Q: What does MACE-MPA-0 (machine-learned potential) give for Ti3Nb (Fm-3m) (remark: doubtful: the cell and its end members may not have kept one structure)?
A: The enthalpy of mixing ΔH_mix with respect to pure Im-3m niobium and Im-3m titanium is -11.54 meV/atom.

Task: estimate the GGA-PBEsol result for TiNb3 (Fm-3m) (remark: doubtful: it includes the strain energy of another functional's geometry).
Answer: enthalpy of mixing ΔH_mix with respect to pure Im-3m niobium and Im-3m titanium 7.523 meV/atom